Simulation summary

## IrPt3Si4 (Pm)
PBEsol results
mean distance d$_{avg}$ of the 10 nearest atoms from the Pt site: 2.658 angstrom

## ordered PtGe$_{0.125}$Si$_{0.875}$ (Cm, no. 8)
PBEsol results
mean distance d$_{avg}$ of the 10 nearest atoms from the Pt site: 2.674 angstrom